Simulation summary

[PBE+D3] AuCd (P-6m2), (11-20) surface, 10.6 Å film: calculated band gap = 0.0 eV
[HSE06@PBE] 3R-molybdenum disulphide (R3m), 2D sheet, 3-layer: calculated band gap = 1.5 eV
[LDA] Ti2VN3 (I4/mmm): calculated band gap = 0.0 eV
[PBEsol+D3] In4TeSSe2 (Cm): calculated band gap = 0.1 eV